DFT results

According to r2SCAN-D4//ωB97X-D3(BJ), the gas-phase dissociative ionization e⁻ + HNMe2 → CH2NHMe⁺ + H + 2 e⁻ (parent molecule: dimethylamine) has a thermochemical threshold energy at 0 K of 9.68 eV.
At the HSE06 level, N_i diffusion in beta-Ga2O3 [No. 12] (path: the lowest for long-range travel along one line, charge +3) (remark: a rival form or path lies close; not checked against measurements) shows a migration volume (positive if pressure raises the barrier) of -0.1 Å³, a slope of the migration barrier with tensile biaxial strain in the (001) plane of -46 meV/% and a slope of the migration barrier with tensile strain under uniaxial stress along [100] of 14 meV/%.
At the r2SCAN+rVV10 level, the reaction Mo(CO)5* + H2 → Mo(CO)4(H2)* + CO on amorphous Si3N4 with 4.3 NH2 and 4.3 NH per nm², carrying the product of Mo(CO)6 → Mo(CO)5* + CO (1.16 nm² supercell) (remark: not checked against measurements; its edge-sharing tetrahedra may be unusually reactive; one patch of a glass that a learned potential made; the ligand could probably leave far faster unaided; the slab has a lower form) shows an activation barrier (from the adsorbed state) of 1.41 eV and a transition-state energy (relative to the separated reactants) of 1.32 eV.
At the r2SCAN+rVV10 with PBEsol's Born charges and ε∞ level, a (100)-oriented TiO2/ZrO2 superlattice in the rutile structure (3 and 3 cation planes in turn, stress-free, space group P2, the ideal rutile cell's axes, single domain at 0 K and fixed strain) (remark: this method missed its lab check; the cell is polar, so this may be a frozen ferroelectric's response; undoped rutile TiO2 comes out much too soft) shows a permittivity between fields of ±1 MV/cm (normal to the layers) of 44.1, a polarization induced by 1 MV/cm (normal to the layers) of 3.81 μC/cm² and an energy density stored at 1 MV/cm (normal to the layers) of 1.90 J/cm³.
According to ωB97M-V//ωB97X-D3(BJ), gaseous Nb(NtBu)(NEt2) (name: (tert-butylimido)(diethylamido)niobium) (remark: not checked against measurements; a ground state's spin is unsure; spin-contaminated) has a vertical electron affinity of 0.63 eV, an adiabatic electron affinity of 0.80 eV and an anion vertical detachment energy of 0.88 eV.
At the r2SCAN level, carbon in an interstitial position in zinc-blende Ge0.5Si0.5 shows a Bader charge of the C atom (defect charge +1) of -2.03 e, a Bader charge of the C atom (defect charge 0) of -2.37 e and a Bader charge of the C atom (defect charge -1) of -2.36 e.
At the r2SCAN level, an O atom (bonded to 3 In and 1 Zn; 2.69 Å from the defect) at an O vacancy (charge +2; the missing O was bonded to 3 In; nearest metals In at 2.2 Å, In at 2.9 Å, In at 3.0 Å, Zn at 3.1 Å and Ga at 3.6 Å) in amorphous oxide with a metal composition of In:Ga:Zn = 2:1:2 (remark: such values missed their lab check; a learned potential made the glass) shows a quadrupole coupling C_Q of ¹⁷O of 3.00 MHz and a field-gradient asymmetry η of 0.68.
At the RPBE on rescaled r2SCAN geometries level, hydrogen in an interstitial position in W [No. 229] (H2 partial pressure of 1 bar, provided no compound precipitates) shows a log10 of the solubility in H atoms per host atom (100 °C) of -18.0, a log10 of the solubility in H atoms per host atom (400 °C) of -11.3 and a log10 of the solubility in H atoms per host atom (800 °C) of -8.2.
At the transition-state theory on ωB97M-V//PBE0-D3(BJ) level, the gas-phase reaction Te(tBu)2 + HF → Te(tBu)F + isobutane (remark: not checked against measurements; the barrier from the reactants' complex may be much higher) shows a log10 of the rate per molecule in s⁻¹ under 100 Pa of the co-reactant (200 °C) of -19.0, a log10 of the rate per molecule in s⁻¹ under 100 Pa of the co-reactant (300 °C) of -15.1 and a log10 of the rate per molecule in s⁻¹ under 100 Pa of the co-reactant (400 °C) of -12.4.
At the r2SCAN+rVV10 level, polar orthorhombic (Pca21) Hf0.5Zr0.5O2 with Mg on 3.12% of the cation sites and compensating vacancies on 1.56% of the O sites (stress-free, one quasi-random Zr16Hf15MgO63 cell, lowest unconstrained path found for polarization reversal in 32 formula units) (remark: not checked against measurements; its saddle is one of uniform reversal) shows a switching barrier of 44.9 meV per formula unit.
At the transition-state theory on HSE06-D3(BJ)//r2SCAN+rVV10 level, bis(cyclopentadienyl)cobalt adsorbed on Cu2O(100) with 5.6 bridging OH per nm² (a model of copper's native oxide) (1.43 nm² cell) (remark: not checked against measurements) shows a Arrhenius activation energy of molecular desorption (250 °C) of 0.73 eV, a log10 of the rate constant of molecular desorption in s⁻¹ (150 °C) of 8.2, a log10 of the rate constant of molecular desorption in s⁻¹ (250 °C) of 9.9, a log10 of the rate constant of molecular desorption in s⁻¹ (350 °C) of 11.0 and a log10 of the rate constant of molecular desorption in s⁻¹ (450 °C) of 11.8.
According to PBE0-D3(BJ)//ωB97X-D3(BJ), the gas-phase reaction HfCp2Cl2 + SiH3OH → Hf(OSiH3)CpCl2 + CpH (second reactant: a molecular model of a lone silanol, in its smallest model; surface modeled: silica) (remark: not checked against measurements) has a reaction enthalpy at 298 K of -12.1 kJ/mol.
According to PBEsol, the fcc Ag (bottom) / fcc Rh (top) interface on (111) planes (stack order bottom → top, 13:16 coincidence-lattice match, strained by at most 1.4%, twist angle 14° between consecutive crystals' close-packed rows) (remark: the same calculation in r2SCAN missed its lab check; an idealized interface) has a work of adhesion (between the lower Ag and the upper Rh) of 2.53 J/m².
At the PBE0-D3(BJ)/SMD//B3LYP-D4 level, HF attack on SiH3-Cl with Si–Cl cleavage in water (3 additional explicit water molecules, 1 M etchant, associative mechanism) (remark: this method missed its lab check; no saddle was found, so a constrained structure stands in for it) shows a Gibbs energy of the second transition state relative to the separated reactants (Si-Cl breaks, 25 °C) of 43.5 kJ/mol.
According to HSE06, As on Si's site next to N on O's site in alpha-quartz SiO2 [P3221] (charge +1, spin 1/2, about C1 symmetry, nucleus: O with 2 Si at 1.60 to 1.62 Å, 2.67 Å from the atom with the most spin) has a net p spin on the atom (in its PAW sphere) of 0.037 electrons.
According to rev-vdW-DF2, an ordered monolayer of the carboxylic acid C3H6O2 (R-COOH → RCOO* + H*, R = ethyl, H* on a surface anion) on bare monoclinic HfO2(001) (2.53 molecules per nm², 2 per cell) (remark: this kind of calculation missed its lab check; such changes were mostly too negative; includes a rearrangement of the surface) has a change in work function on coating (the step in the vacuum level, with no band bending) of -1.77 eV.
According to LDA on r2SCAN+rVV10 geometries, the 90° head-to-tail DW on (101) in o-Hf0.5Zr0.5O2 (Pca2_1) (a twin that exchanges a and c, by the operation (c,-b,a), cations ordered in planes that alternate along b) (remark: not checked against measurements) has a wall energy of 585.6 mJ/m² and a barrier for the whole wall to move one step (with oxygen staying in its cation tetrahedron) of 88.9 mJ/m².
At the harmonic transition-state theory on optB88-vdW//rev-vdW-DF2 level, scission of SiH3CH3* into SiH2CH3* and H* on the (011) face of PtSi terminated by Si (axes b < a < c) (remark: the same calculation in rev-vdW-DF2 missed its lab check on barriers) shows a log10 of the forward rate constant in s⁻¹ (200 °C) of 7.5, a log10 of the forward rate constant in s⁻¹ (300 °C) of 8.2, a log10 of the forward rate constant in s⁻¹ (400 °C) of 8.8, a log10 of the backward rate constant in s⁻¹ (300 °C, per site at unit coverages) of -1.9 and a log10 of the reaction probability per collision from the gas (300 °C) of -3.4.
According to r2SCAN+rVV10, the band of the bend of NH bonded to C and two Cu (the 3rd highest in wavenumber of 4 such; one mode per cell) at the reacting site after the step aniline → NHPh* + H* (aniline dissociates at a bond to H) on bare Cu(111) (0.9 nm² cell) (remark: not checked against measurements; the product may have lower forms) has an infrared intensity (per cell, field normal to the surface) of 7.2 km/mol.
According to PW6B95-D3(BJ)//ωB97X-D3(BJ), the homogeneous gas-phase silylation step TaCl5 + SiH4 → Ta(SiH3)Cl4 + HCl (remark: not checked against measurements) has an activation enthalpy at 298 K (from separated reactants, singlet path) of 137.6 kJ/mol.
At the HISS level, STHs (O-O peroxide defect, q = +2) in a-In-Ga-O (In/Ga = 3/1) (located within a few Å of an O atom contributing to the VBM, whose bonds were originally 2.03 Å to Ga and 2.08 and 2.08 Å to In) (remark: a learned potential made the glass; not checked against measurements, and a related check on crystals missed; a single hole may be bound too weakly; one site in one model) shows an effective correlation energy U of -0.70 eV.
At the r2SCAN+rVV10 level, the reaction B-O + H2O → B-OH + H-O of one molecule with one B-O bond in borosilicate glass with an atomic ratio B:Si = 4:15 (modeled as Si30B8O72) (at the transition state for a representative 1.36 Å B–O bond, attacked B coordinated by 3 O, leaving O by 1 B and 1 Si at 150° to the bond) (remark: the glass is a bond-switching model) shows an imaginary wavenumber with the rest of the glass held still of 1039 cm-1, a distance from the attacked B to the leaving O of 1.65 Å, a distance from the attacked B to the molecule's O of 1.52 Å, a distance from the molecule's O to the transferred H of 1.28 Å and a distance from the leaving O to the transferred H of 1.17 Å.
According to r2SCAN+rVV10, Ge on In's site beside a vacancy of Se in free-standing monolayer InSe (remark: not checked against measurements) has a binding energy (positive if they attract) (between neutral defects) of 0.68 eV.
At the PBEsol level, a rutile TiO2 supercell (8 formula units) containing 1 oxygen vacancy and 1 Mg substituting for Ti ((110) film, biaxial strain ε = 0%, minimum-energy configuration among those sampled, Cm space group) (remark: not checked against measurements; for one orientation of the dopants) shows a strain energy relative to the stress-free cell of 0.0 meV per formula unit and a mean in-plane stress (positive if tensile) of 0.0 GPa.
At the r2SCAN+rVV10 level, an inhibitor layer of aniline (bound by aniline → C6H6N* + ½ H2) on bare WC(0001), ending in W (1.1 molecules per nm² in a 0.88 nm² surface cell) (remark: another form of the layer is likelier) shows a fraction of the surface covered by the molecules' van der Waals spheres of 0.44, a diameter of the widest opening of 4.6 Å and a mean height of the molecules' top atoms above the surface of 2.9 Å.
At the ωB97X-D3(BJ) level, gaseous In(allyl)Me (name: (allyl)(methyl)indium) shows a shortest In-C distance (center to ligand) of 2.185 Å, a longest In-C distance (center to ligand) of 3.627 Å and a C-In-allyl angle of 101 degrees.
According to r2SCAN, the (110) surface of BaF2 [Fm-3m] (fluorite-type structure, 15.3 Å slab, with a stepped cut in a cell of 4.38 × 12.39 Å, for the F atom 2.14 Å below the outermost atom) has a Bader charge of -0.85 e, a shortest F-Ba distance (the lower of its 2 distinct values) of 2.542 Å and a shortest F-Ba distance (the higher of its 2 distinct values) of 2.543 Å.
According to ωB97X-D3(BJ), gaseous GaH(OtBu)⁺ (singlet, cation of: (tert-butoxo)hydridogallium) has a zero-point energy of 3.612 eV.
At the r2SCAN+rVV10 on rescaled PBEsol geometries level, a (501)-oriented Rh surface [No. 225] (non-reconstructed, misoriented from the (100) plane) (remark: not checked against measurements) shows a surface energy of 3.15 J/m2.
According to ωB97X-D3(BJ), the gas-phase ligand exchange Ir(acac)(CO)2 + Zn(C2H5)2 → Ir(C2H5)(CO)2 + Zn(C2H5)(acac) (acac: acetylacetonate) has a Ir-C distance (new bond in the first product) of 2.08 Å, a Ir-C Mayer bond order (new bond in the first product) of 0.79, a Hirshfeld charge on the Ir in the first product of -0.02 e, a Zn-O distance (new bond in the second product) of 1.95 Å, a Zn-O Mayer bond order (new bond in the second product) of 1.01 and a Hirshfeld charge on the Zn in the second product of 0.51 e.
At the RPBE level, the HCl adsorption complex on clean Pt(111) (coverage 0.94 per nm², reacted: split into Cl (on Pt) and H (on Pt), 1 Cl-H bond opened) (remark: the same calculation in r2SCAN+rVV10 missed its lab check; other products may be lower) shows a reactive adsorption energy from the gas (negative if exothermic) of -0.42 eV.
According to PBE0-D3(BJ)//ωB97X-D3(BJ), gas-phase dissociative attachment (e + RuF(CO)2 → CO + RuF(CO)⁻) (remark: not checked against measurements) has a thermochemical threshold energy at 0 K of 0.15 eV.